Simulation summary

Q: What does derived from r2SCAN and from Eliashberg theory (on PBEsol's linear response) give for antifluorite diberyllium boride?
A: The thermodynamic critical field Hc at 0 K is 67 mT.

Task: estimate the derived from r2SCAN and from Eliashberg theory (on PBEsol's linear response) result for SrPtSb-type BaPtAs.
Answer: thermodynamic critical field Hc at 0 K 57 mT

Q: What does derived from r2SCAN and from Eliashberg theory (on PBEsol's linear response) give for antifluorite dirhodium phosphide?
A: The thermodynamic critical field Hc at 0 K is 0 mT.

Q: What does derived from r2SCAN and from Eliashberg theory (on PBEsol's linear response) give for Zr₆TcPb₂ [#189]?
A: The thermodynamic critical field Hc at 0 K is 58 mT.

Task: estimate the derived from r2SCAN and from Eliashberg theory (on PBEsol's linear response) result for beta-LiPb.
Answer: thermodynamic critical field Hc at 0 K 21 mT